Calculations on Ir$_3$RuSi$_8$ in Cmmm with GGA-PBEsol yield an electronic density of states near the Fermi level (within about 0.4 eV) of 0.429 states/eV per atom.
With r2SCAN+rVV10, we obtain for I$_2$InNbP$_2$ in P2/m an electronic density of states near the Fermi level (within about 0.2 eV) of 0.484 states/eV per atom.
Calculations on Au$_2$CaCd in Fm$\bar{3}$m with LDA (VWN) yield an electronic density of states near the Fermi level (within about 0.2 eV) of 0.379 states/eV per atom and an average Fermi velocity of 9.321 10⁵ m/s.
With GGA-PBE, we obtain for TaSbSe5 in I4mm a ρ of 3.515 g/cm3, a mean nearest-neighbor separation of 2.510 angstrom, a cell length a of 6.611 angstrom, a cell length c of 15.08 angstrom and a mean distance d$_{avg}$ of the 2 nearest atoms from the Se site of 2.664 angstrom.
Calculations on CaCu$_3$O$_{12}$Pt$_4$ in Im$\bar{3}$ with LDA yield a computed energy gap of 0.00 eV.
Calculations on AlBe$_2$Hf$_2$Sb in P$\bar{6}$m2 ((0001)-plane biaxial strain: -0.8%) with LDA yield a volume of 15.5 Å³ per atom.
With GGA-PBEsol, we obtain for ordered InP$_{0.5}$As$_{0.5}$ in Pmn2$_1$ a ρ of 5.207 g/cm3, a mean nearest-neighbor separation of 2.567 angstrom, a cell length a of 4.222 angstrom, a lattice parameter b of 7.314 angstrom, a cell length c of 6.929 angstrom and a mean distance d$_{avg}$ of the 4 nearest atoms from the In site of 2.591 angstrom.
With GFN1-xTB (tight binding), we obtain for rutile-type O$_2$Ru (under 3 GPa) (remark: without LO-TO splitting) a highest optical phonon frequency at Γ of 551 cm-1. In experiments on O2Ru (rutile, P42/mnm) at ambient pressure, the highest zone-centre phonon is 716 cm⁻¹ (single crystal, B2g, highest of Raman-active modes only, Raman scattering).
With r²SCAN, we obtain for F$_3$La$_4$N$_3$ in P2/m ((001)-plane biaxial strain: -4.5%) an electron band mass of 0.68 m₀.
Calculations on Al2PAs in R3m with PET-MAD-S 1.6 (machine-learned potential) yield a C44 of 38.15 GPa, a Poisson's ratio (Voigt–Reuss–Hill average) of 0.252, a Vickers hardness (empirical model) of 6.543 GPa, a v$_L$ (polycrystal) of 6.536 km s⁻¹, a polycrystalline transverse sound velocity of 3.764 km s⁻¹ and a Debye temperature from elastic constants of 446.2 K.
With PBE+D3(BJ), we obtain for ordered WS$_{0.75}$Se$_{1.25}$ in Pm ([010]–[001] shear strain: +2.4%) a mean nearest-neighbor separation of 2.459 angstrom, a shortest S–neighbor distance in the first coordination shell of 2.404 angstrom and a longest S–X distance (X = first-shell neighbor) of 2.418 angstrom.
Calculations on BaSnO2 in P4mm with r2SCAN+rVV10 yield a direction-averaged hole mass m$_h$ (harmonic mean) of 0.712 m₀, a Voigt–Reuss–Hill shear modulus of 30.57 GPa, an isotropic Young's modulus in the Voigt–Reuss–Hill (VRH) scheme of 78.74 GPa, a C11 of 112.6 GPa and a C12 of 91.24 GPa.
With LDA (VWN), we obtain for Pt3Ni4 in Cm (no spin) (remark: doubtful: it includes the strain energy of another functional's geometry) an E − E(FM start) of 11.41 meV per Ni atom.
With r²SCAN, we obtain for In$_2$Ni$_3$S$_2$ shandite an electronic density of states near the Fermi level (within about 0.2 eV) of 0.427 states/eV per atom.
Calculations on MgO$_6$Sr$_2$W in I4/m ((001)-plane biaxial strain: -2%) with revPBE+SOC yield a volume of 12.7 Å³ per atom.
With GGA-PBEsol, we obtain for LaNi$_2$Si$_3$ in P6/mmm a cell length a of 5.191 angstrom, a cell length c of 3.815 angstrom, a ρ of 6.352 g/cm3, a mean nearest-neighbor separation of 2.521 angstrom, a shortest La–neighbor distance in the first coordination shell of 2.997 angstrom and a longest La–X distance (X = first-shell neighbor) of 3.221 angstrom.